Within HSE06, BaAu5 [P6/mmm] is found to have a DOS within ~0.4 eV of E$_F$ of 0.355 states/eV per atom and a maximum zone-centre vibrational frequency of the computational cell of 152.8 1/cm.
Within HSE12, Pd5 Ta4 Zn1 [Cmmm] is found to have a calculated band gap of 0.00 eV.
Se8 Si1 V4 [F$\bar{4}$3m] was studied in r2SCAN, where its DOS within ~0.4 eV of E$_F$ equals 0.365 states/eV per atom, its degree of spin polarisation around E$_F$ equals -41.30 % and its largest local spin magnetic moment μ$_{spin}$ equals 1.063 μB.
RbTaF6 [Fm-3m] was studied in LDA, where its E$_{form}$ equals -3.52 eV/atom.